Relaxed structures from a DFT study of these cases:
- Mg in place of one Co atom in the top plane of the Co/Si-terminated CoSi2(110) surface
- Mg in place of one Co atom 1.9 Å below the Co/Si-terminated CoSi2(110) surface
- Mg in place of one Co atom 3.8 Å below the Co/Si-terminated CoSi2(110) surface

They can include metastable forms, forms that only their symmetry keeps from distorting, and reference structures, such as a clean host or a free molecule. Many lattices were held, and may come from another functional. Learned potentials proposed many of the starting structures, and made any amorphous part.

A slab (23 Co, 1 Mg and 48 Si atoms), relaxed in rev-vdW-DF2 with the first 24 atoms held:
72
Lattice="9.2596 0 0 -3.0865 8.73 0 0 0 23" pbc="T T F"
Si 0.772 1.091 5.5
Co 3.086 1.091 5.5
Si 5.401 1.091 5.5
Co 0 3.274 5.5
Si 2.315 3.274 5.5
Si 6.945 3.274 5.5
Si -0.772 5.456 5.5
Si 3.858 5.456 5.5
Co 6.173 5.456 5.5
Si 0.772 7.639 5.5
Co 3.086 7.639 5.5
Si 5.402 7.639 5.5
Co 0 0 7.39
Si 2.315 0 7.39
Si 6.945 0 7.39
Si -0.772 2.183 7.39
Si 3.858 2.183 7.39
Co 6.173 2.183 7.39
Si 0.772 4.365 7.39
Co 3.087 4.365 7.39
Si 5.401 4.365 7.39
Si -2.315 6.548 7.39
Co 0 6.548 7.39
Si 2.315 6.548 7.39
Si 0.758 1.071 9.323
Co 3.081 1.087 9.274
Si 5.398 1.095 9.29
Co -0.001 3.267 9.274
Si 2.312 3.27 9.279
Si 6.94 3.276 9.29
Si -0.767 5.454 9.29
Si 3.861 5.46 9.279
Co 6.175 5.463 9.274
Si 0.775 7.635 9.29
Co 3.093 7.642 9.274
Si 5.416 7.659 9.323
Si 2.32 0.007 11.169
Si -0.766 2.189 11.169
Si 3.853 2.179 11.175
Co 6.175 2.181 11.178
Si 0.77 4.359 11.175
Co 3.086 4.365 11.155
Si 5.403 4.371 11.175
Co -0.002 6.549 11.178
Si 6.939 6.541 11.169
Si 2.32 6.551 11.175
Si 3.853 8.723 11.169
Co 0 0 11.283
Co 3.074 1.09 13.034
Co 0.003 3.262 13.034
Co 6.17 5.467 13.034
Co 3.098 7.639 13.034
Si 5.402 1.106 13.086
Si 2.326 3.29 13.085
Si 6.93 3.268 13.086
Si 3.846 5.44 13.085
Si -0.757 5.461 13.086
Si 0.771 7.623 13.086
Si 0.755 1.068 13.243
Si 5.417 7.661 13.242
Co 3.087 4.365 14.941
Si 2.566 0.085 15.029
Si 3.873 2.186 14.959
Co 6.196 2.166 14.964
Si -0.774 2.448 15.029
Si 5.403 4.349 14.96
Si 0.77 4.38 14.959
Si 6.948 6.281 15.029
Si 2.3 6.543 14.959
Co -0.022 6.563 14.964
Si 3.607 8.643 15.028
Mg 0 0 15.935

A slab (23 Co, 1 Mg and 48 Si atoms), relaxed in rev-vdW-DF2 with the first 24 atoms held:
72
Lattice="9.2596 0 0 -3.0865 8.73 0 0 0 23" pbc="T T F"
Si 0.772 1.091 5.5
Co 3.086 1.091 5.5
Si 5.401 1.091 5.5
Co 0 3.274 5.5
Si 2.315 3.274 5.5
Si 6.945 3.274 5.5
Si -0.772 5.456 5.5
Si 3.858 5.456 5.5
Co 6.173 5.456 5.5
Si 0.772 7.639 5.5
Co 3.086 7.639 5.5
Si 5.402 7.639 5.5
Co 0 0 7.39
Si 2.315 0 7.39
Si 6.945 0 7.39
Si -0.772 2.183 7.39
Si 3.858 2.183 7.39
Co 6.173 2.183 7.39
Si 0.772 4.365 7.39
Co 3.087 4.365 7.39
Si 5.401 4.365 7.39
Si -2.315 6.548 7.39
Co 0 6.548 7.39
Si 2.315 6.548 7.39
Si 0.763 1.06 9.308
Co 3.087 1.091 9.265
Si 5.41 1.12 9.306
Co 0.017 3.262 9.282
Si 2.342 3.292 9.308
Si 6.951 3.272 9.269
Si -0.767 5.451 9.268
Si 3.854 5.461 9.27
Co 6.173 5.456 9.334
Si 0.748 7.621 9.306
Co 3.072 7.649 9.282
Si 5.396 7.641 9.27
Si 3.864 2.192 11.131
Si -0.779 8.721 11.131
Si 6.915 0.035 11.161
Si -0.741 2.148 11.158
Co 6.187 2.255 11.21
Si 0.814 4.347 11.158
Co 3.152 4.403 11.217
Si 5.427 4.401 11.248
Co -0.063 6.511 11.21
Si 6.919 6.511 11.248
Si 2.273 6.564 11.161
Co 6.159 8.655 11.217
Co 3.085 1.093 12.966
Co 0.078 3.218 12.994
Co 3.003 7.698 12.999
Si 0.766 1.04 13.115
Si 5.402 1.147 13.112
Si 7.04 3.23 13.108
Si 2.361 3.296 13.115
Si -0.699 5.381 13.107
Si 3.782 5.534 13.118
Si 0.719 7.619 13.112
Si 5.302 7.685 13.118
Mg 6.176 5.455 14.527
Si 2.392 0.121 14.941
Si 3.77 2.069 14.941
Si 6.874 0.011 14.957
Si -0.712 2.184 14.956
Co 6.211 2.259 14.974
Si 0.791 4.308 14.956
Co 3.125 4.431 14.982
Co -0.06 6.486 14.974
Si 2.281 6.61 14.957
Co 6.124 8.671 14.982
Si 4.925 3.706 16.148
Si -1.852 7.217 16.149

A slab (23 Co, 1 Mg and 48 Si atoms), relaxed in rev-vdW-DF2 with the first 24 atoms held:
72
Lattice="9.2596 0 0 -3.0865 8.73 0 0 0 23" pbc="T T F"
Si 0.772 1.091 5.5
Co 3.086 1.091 5.5
Si 5.401 1.091 5.5
Co 0 3.274 5.5
Si 2.315 3.274 5.5
Si 6.945 3.274 5.5
Si -0.772 5.456 5.5
Si 3.858 5.456 5.5
Co 6.173 5.456 5.5
Si 0.772 7.639 5.5
Co 3.086 7.639 5.5
Si 5.402 7.639 5.5
Co 0 0 7.39
Si 2.315 0 7.39
Si 6.945 0 7.39
Si -0.772 2.183 7.39
Si 3.858 2.183 7.39
Co 6.173 2.183 7.39
Si 0.772 4.365 7.39
Co 3.087 4.365 7.39
Si 5.401 4.365 7.39
Si -2.315 6.548 7.39
Co 0 6.548 7.39
Si 2.315 6.548 7.39
Si 0.769 1.072 9.295
Co 3.088 1.091 9.301
Si 5.407 1.112 9.298
Co 0.013 3.264 9.287
Si 2.332 3.283 9.295
Si 6.947 3.266 9.272
Si -0.763 5.456 9.272
Si 3.853 5.459 9.269
Co 6.175 5.455 9.315
Si 0.754 7.627 9.298
Co 3.071 7.65 9.288
Si 5.397 7.643 9.269
Si 2.331 0.011 11.187
Si 6.926 0.024 11.161
Si -0.755 2.153 11.156
Si 3.854 2.164 11.187
Co 6.174 2.221 11.198
Si 0.805 4.359 11.156
Co 3.132 4.379 11.189
Si 5.427 4.398 11.222
Co -0.036 6.534 11.198
Si 6.922 6.513 11.222
Si 2.286 6.558 11.161
Co 6.175 8.683 11.189
Co -0.008 3.28 13.022
Si 0.77 1.094 13.064
Co 3.108 1.076 13.14
Si 5.449 1.102 13.114
Si 2.312 3.274 13.064
Si 6.957 3.305 13.058
Si -0.797 5.434 13.058
Si 3.848 5.487 13.057
Si 0.778 7.59 13.114
Co 3.09 7.636 13.051
Si 5.369 7.638 13.057
Si 5.423 4.492 14.828
Si 6.832 6.485 14.828
Si -0.676 2.11 14.949
Si 3.971 2.294 14.859
Si 0.872 4.299 14.949
Co 3.136 4.405 14.882
Si -0.84 8.587 14.859
Co 6.152 8.67 14.882
Si 6.896 0.058 14.981
Co 6.255 2.331 14.955
Co -0.113 6.421 14.955
Si 2.244 6.574 14.981
Mg -1.489 4.327 16.251

A slab (23 Co, 1 Mg and 48 Si atoms), relaxed in rev-vdW-DF2 with the first 24 atoms held:
72
Lattice="9.2596 0 0 -3.0865 8.73 0 0 0 23" pbc="T T F"
Si 0.772 1.091 5.5
Co 3.086 1.091 5.5
Si 5.401 1.091 5.5
Co 0 3.274 5.5
Si 2.315 3.274 5.5
Si 6.945 3.274 5.5
Si -0.772 5.456 5.5
Si 3.858 5.456 5.5
Co 6.173 5.456 5.5
Si 0.772 7.639 5.5
Co 3.086 7.639 5.5
Si 5.402 7.639 5.5
Co 0 0 7.39
Si 2.315 0 7.39
Si 6.945 0 7.39
Si -0.772 2.183 7.39
Si 3.858 2.183 7.39
Co 6.173 2.183 7.39
Si 0.772 4.365 7.39
Co 3.087 4.365 7.39
Si 5.401 4.365 7.39
Si -2.315 6.548 7.39
Co 0 6.548 7.39
Si 2.315 6.548 7.39
Si 0.78 1.105 9.243
Si 5.392 7.628 9.247
Co 3.072 1.078 9.29
Si 5.374 1.123 9.284
Co -0.006 3.26 9.287
Si 2.324 3.284 9.3
Si 6.904 3.289 9.284
Si -0.731 5.442 9.285
Si 3.851 5.444 9.3
Co 6.181 5.475 9.291
Si 0.799 7.604 9.285
Co 3.099 7.649 9.288
Si 6.711 0.056 11.164
Si 3.812 2.17 11.239
Co 6.099 2.234 11.223
Si 8.354 2.389 11.163
Si 0.785 4.312 11.238
Co 3.091 4.361 11.221
Si 5.398 4.412 11.239
Si -2.176 6.347 11.17
Co 0.083 6.488 11.225
Si 2.369 6.552 11.238
Si -0.532 8.664 11.169
Mg 0.002 0.009 11.657
Co 3.007 1.018 13.09
Co -0.027 3.159 13.087
Co 6.216 5.552 13.09
Co 3.182 7.701 13.087
Si 5.363 1.124 13.194
Si 2.329 3.278 13.162
Si 6.901 3.297 13.194
Si -0.713 5.418 13.194
Si 3.859 5.442 13.163
Si 0.825 7.595 13.194
Si 0.86 1.195 13.793
Si 5.333 7.52 13.785
Co 6.13 2.212 15.039
Co 3.095 4.358 15.009
Co 0.059 6.504 15.036
Si 3.803 2.113 15.054
Si 0.741 4.279 15.054
Si 5.447 4.439 15.054
Si 2.385 6.603 15.054
Si -0.813 2.313 15.233
Si -2.258 6.407 15.236
Si -0.619 8.72 15.237
Si 3.723 8.724 15.231
Co -3.081 8.722 15.406
